[RPBE//r2SCAN+rVV10] amorphous form of AlOF, ligand transfer F* + Ga(CH3)3 → CH3* + GaF(CH3)2, which hands CH3 to a top Al atom (originally bonded to 4 F and 2 O), 1.39 nm² cell (remark: not checked against measurements; one site of one small amorphous model; the starting site has a lower form): energy of the deepest minimum found relative to the separated reactants = -0.73 eV
[RPBE//r2SCAN+rVV10] fluorinated α-phase Al2O3(0001) with 10.2 F per square nanometre, ligand transfer F* + SiHCl(CH3)2 → Cl* + SiHF(CH3)2, which hands Cl to a top Al atom (originally bonded to 2 O and 2 F), 1.37 nm² cell (remark: not checked against measurements; the starting site has a lower form): energy of the deepest minimum found relative to the separated reactants = -0.23 eV, ΔE_reaction, most strongly bound state found to noninteracting products = 0.16 eV
[ωB97M-V//r2SCAN+rVV10] β-ZrF4(100), ligand transfer F* + Al(CH3)3 → CH3* + AlF(CH3)2, which hands CH3 to a top Zr atom (originally bonded to 6 F; already with 1 CH3 in place of as many F), 1.54 nm² cell (remark: not checked against measurements): energy of the deepest minimum found relative to the separated reactants = -1.45 eV
[rev-vdW-DF2//r2SCAN+rVV10] ZnF2(110), ligand transfer F* + GaCl3 → Cl* + GaFCl2, which hands Cl to a top Zn atom (originally bonded to 5 F), 1.65 nm² cell (remark: not checked against measurements): energy of the deepest minimum found relative to the separated reactants = -1.84 eV, ΔE_reaction, most strongly bound state found to noninteracting products = 1.89 eV
[RPBE//r2SCAN+rVV10] am-HfO2 with 6.7 F per nm² of surface, ligand transfer F* + Hhfac → hfac* + HF, which hands hfac to a top Hf atom (originally bonded to 5 F and 1 O), 1.19 nm² cell (remark: not checked against measurements; one patch of a glass that a learned potential made; the surface is metastable, as it has a lower form): energy of the deepest minimum found relative to the separated reactants = -0.44 eV, ΔE_reaction, most strongly bound state found to noninteracting products = 0.64 eV
[ωB97M-V//r2SCAN+rVV10] five-coordinate site of GaF3(01-12), ligand transfer F* + GeCl4 → Cl* + GeFCl3, which hands Cl to a top Ga atom (originally bonded to 5 F), 2.01 nm² cell (remark: not checked against measurements): energy of the deepest minimum found relative to the separated reactants = -1.40 eV
[ωB97M-V//r2SCAN+rVV10] amorphous SiO2 with 4.1 F per nm², ligand transfer F* + Al(C2H5)3 → C2H5* + AlF(C2H5)2, which hands C2H5 to a top Si atom (originally bonded to 3 O and 1 F), 1.45 nm² cell (remark: not checked against measurements; one patch of a glass that a learned potential made; the surface is metastable, as it has a lower form): energy of the deepest minimum found relative to the separated reactants = -1.91 eV, ΔE_reaction, most strongly bound state found to noninteracting products = 1.09 eV
[RPBE//r2SCAN+rVV10] HfF4(100), ligand transfer F* + BBr3 → Br* + BFBr2, which hands Br to a top Hf atom (originally bonded to 6 F), 1.52 nm² cell (remark: not checked against measurements): energy of the deepest minimum found relative to the separated reactants = 0.18 eV, ΔE_reaction, most strongly bound state found to noninteracting products = -0.39 eV